Calculated properties

Calculations on MnFe2Co2Ni7 in Amm2 with PBE yield a density of states within about 0.4 eV of the Fermi level of 0.779 states/eV per atom, a spin polarisation near the Fermi level of -31.56 % and a largest spin moment on one atom of 3.351 μB. Calculations on Cd2SeTe in P3m1 (pressurized to 2 GPa) with PBEsol yield a volume of 30.2 Å³ per atom.